Simulation summary

ordered Sn0.5Ge0.5O2, 2D sheet | PBE+D3(BJ) | ionization potential 8.6 eV
Y3TaO7 (Cmcm), under 16 GPa | DFT (PBEsol) | hole mass (harmonic mean over directions) 1.868 m_e
FeNi3Si2 (P-3m1), at 6 GPa | WC | net moment 0.1 μB per atom
KNbO3 (P4mm), uniaxial [110] strain of -2.25% | DFT-LDA (remark: doubtful) | hole mass (harmonic mean over directions) 1.470 m_e
Ge2Bi2Te5 (Cm), -2.4% biaxial strain in the (001) plane | DFT (PBEsol) | longest distance from Ge to its first shell of neighbours 3.266 Å | strain normal to the (001) plane 1.344 %
rock-salt VN (Fm-3m) | PW91 (remark: without LO-TO splitting) | top optical phonon 360 cm⁻¹
AgSbSe2 (P3m1) | PET-OMAD-S (machine-learned potential) | energy of formation 0.0 eV per atom [expt.: AgSbSe2 (Fm-3m): formation enthalpy -91 kJ/mol, or -0.236 eV/atom (298 K, EMF)]
SrAgSF (P4/nmm), uniaxial [001] strain of -2.4% | DFT (PBEsol) | mean transverse strain 0.758 %
NbP (P-6m2) | DFT (PBE) (remark: doubtful) | density of states within about 0.2 eV of the Fermi level 0.263 states/eV per atom
K2MgCrF7 (Imma) | PBE+U | net moment 0.3 μB per atom
WSeTe (P-6m2), -0.75% isotropic strain within the (0001) plane | r2SCAN+D3(BJ) (remark: without LO-TO splitting) | top optical phonon 300 cm⁻¹
CuZnSn2O6 (R3) | SevenNet-0 (machine-learned potential) | volume 12 Å³ per atom